First-principles data

| formula | symmetry | system | theory | result |
|---|---|---|---|---|
| PuAl3 | Pm-3m | - | DFT-LDA | density of states within about 0.4 eV of the Fermi energy 1.123 states/eV per atom; maximum spin magnetic moment on a single atom 5.025 μB |
| CaCdCu₄O₆ (calcium cadmium copper oxide) | Pmm2 | (001) biaxial strain, ε = -0.5% | revTPSS | density of states within about 0.4 eV of the Fermi energy 0.290 states/eV per atom |